B2GP-PLYP-D3(BJ)//ωB97X-D3(BJ) gives the gas-phase dissociative electron attachment e⁻ + AlH(NHMe) → Al(NHMe) + H⁻ (remark: not checked against measurements) a minimum energy thermochemically required for the reaction at 0 K of 1.26 eV.
PBE0-D3(BJ)//ωB97X-D3(BJ) predicts that the gas-phase dissociative ionization e⁻ + SiH(NsBu2) → SiH⁺ + NsBu2 + 2 e⁻ (remark: not checked against measurements) has a minimum energy thermochemically required for the reaction at 0 K of 11.94 eV.
PBE0-D3(BJ)//ωB97X-D3(BJ) predicts that the gas-phase dissociative ionization e⁻ + Ti(OMe)3(SMe) → Ti(OMe)3 + SMe⁺ + 2 e⁻ (remark: not checked against measurements) has a minimum energy thermochemically required for the reaction at 0 K of 11.93 eV.
PBE0-D3(BJ)//ωB97X-D3(BJ) predicts that the gas-phase dissociative electron attachment e⁻ + HfCp2H → HfCp2⁻ + H (remark: not checked against measurements) has a minimum energy thermochemically required for the reaction at 0 K of 2.93 eV.
r2SCAN-D4//ωB97X-D3(BJ) predicts that O-atom loss on electron ionization of gaseous RhOBr (products: RhBr⁺ + O + 2 e⁻) (remark: not checked against measurements) has a minimum energy thermochemically required for the reaction at 0 K of 12.83 eV.
PBE0-D3(BJ)//ωB97X-D3(BJ) predicts that the gas-phase dissociative electron attachment e⁻ + W(iPr)F5 → WF5 + iPr⁻ (remark: not checked against measurements) has a minimum energy thermochemically required for the reaction at 0 K of 2.22 eV.
B2GP-PLYP-D3(BJ)//ωB97X-D3(BJ) predicts that the gas-phase dissociative electron attachment e⁻ + WCp(CO)2 → W(CO)2 + Cp⁻ (remark: not checked against measurements; a ground state's spin is unsure) has a minimum energy thermochemically required for the reaction at 0 K of 3.11 eV.
PBE0-D3(BJ)//ωB97X-D3(BJ) predicts that the gas-phase dissociative ionization e⁻ + AsH(NHMe)2 → AsH(NHMe) + NHMe⁺ (rearranged) + 2 e⁻ (remark: not checked against measurements) has a minimum energy thermochemically required for the reaction at 0 K of 8.57 eV.
ωB97M-V//ωB97X-D3(BJ) gives the gas-phase dissociative electron attachment e⁻ + ScCp3 → ScCp2⁻ + Cp (remark: not checked against measurements; a ground state's spin is unsure) a minimum energy thermochemically required for the reaction at 0 K of 3.14 eV.
CCSD(T)//ωB97X-D3(BJ) gives the formation of the loosely bound complex CF2ICF2⁻ and a free F atom by DEA to C2F5I in the gas phase (parent molecule: pentafluoroiodoethane) (remark: not checked against measurements) a minimum energy thermochemically required for the reaction at 0 K of 2.11 eV.
CCSD(T)//ωB97X-D3(BJ) predicts that dissociative electron attachment to gas-phase Ni(O)H yielding NiH⁻ + O (remark: not checked against measurements; a ground state's spin is unsure) has a minimum energy thermochemically required for the reaction at 0 K of 2.56 eV.
B2GP-PLYP-D3(BJ)//ωB97X-D3(BJ) gives the gas-phase dissociative ionization e⁻ + Nb(OMe)3 → Nb(OMe)2 + OCH3⁺ (rearranged) + 2 e⁻ (remark: not checked against measurements) a minimum energy thermochemically required for the reaction at 0 K of 11.38 eV.
B2GP-PLYP-D3(BJ)//ωB97X-D3(BJ) predicts that the gas-phase dissociative electron attachment e⁻ + iBu → iPr⁻ + CH2 (parent molecule: isobutyl radical) (remark: not checked against measurements) has a minimum energy thermochemically required for the reaction at 0 K of 4.37 eV.
B2GP-PLYP-D3(BJ)//ωB97X-D3(BJ) predicts that electron-induced heterolysis of gas-phase Cu(NH3) into the Cu anion and the NH3 cation (remark: not checked against measurements) has a minimum energy thermochemically required for the reaction at 0 K of 9.50 eV.
r2SCAN-D4//ωB97X-D3(BJ) gives the gas-phase dissociative electron attachment e⁻ + WF5(OtBu) → WF4(OtBu)⁻ + F (remark: not checked against measurements) a minimum energy thermochemically required for the reaction at 0 K of 4.03 eV.
CCSD(T)//ωB97X-D3(BJ) gives the gas-phase dissociative ionization e⁻ + CoHCl → CoH + Cl⁺ + 2 e⁻ (remark: not checked against measurements; spin-contaminated) a minimum energy thermochemically required for the reaction at 0 K of 17.01 eV.
r2SCAN-D4//ωB97X-D3(BJ) gives the ionizing collision of an electron with a free AgCl molecule yielding Ag + Cl⁺ + 2e (remark: not checked against measurements) a minimum energy thermochemically required for the reaction at 0 K of 16.21 eV.
ωB97M-V//ωB97X-D3(BJ) gives the gas-phase dissociative electron attachment e⁻ + GeMeI3 → GeMeI2 + I⁻ (remark: not checked against measurements) a minimum energy thermochemically required for the reaction at 0 K of -0.41 eV.
r2SCAN-D4//ωB97X-D3(BJ) predicts that the gas-phase dissociative ionization e⁻ + GeH2I2 → GeH2I + I⁺ + 2 e⁻ (remark: not checked against measurements) has a minimum energy thermochemically required for the reaction at 0 K of 13.03 eV.
B2GP-PLYP-D3(BJ)//ωB97X-D3(BJ) predicts that the gas-phase dissociative ionization e⁻ + Si(nPr)(OMe) → Si(OMe) + nPr⁺ (rearranged) + 2 e⁻ (remark: not checked against measurements) has a minimum energy thermochemically required for the reaction at 0 K of 10.08 eV.
B2GP-PLYP-D3(BJ)//ωB97X-D3(BJ) gives the gas-phase ion-pair formation e⁻ + SiCl(OMe)3 → SiCl(OMe)2⁻ + OCH3⁺ (rearranged) + e⁻ (remark: not checked against measurements) a minimum energy thermochemically required for the reaction at 0 K of 10.45 eV.
r2SCAN-D4//ωB97X-D3(BJ) predicts that ion-pair production in the gas phase (e + RuBr(CO)4 → CO⁺ + RuBr(CO)3⁻ + e) (remark: not checked against measurements) has a minimum energy thermochemically required for the reaction at 0 K of 12.16 eV.
r2SCAN-D4//ωB97X-D3(BJ) predicts that the gas-phase ion-pair formation e⁻ + tfac → CH3C(O)CHCO⁺ + CF3⁻ + e⁻ (parent molecule: the neutral radical of the trifluoroacetylacetonato ligand) (remark: not checked against measurements) has a minimum energy thermochemically required for the reaction at 0 K of 8.87 eV.
PBE0-D3(BJ)//ωB97X-D3(BJ) gives dissociative electron attachment to gas-phase IrClBr yielding IrBr⁻ + Cl (remark: not checked against measurements; a ground state's spin is unsure) a minimum energy thermochemically required for the reaction at 0 K of 2.07 eV.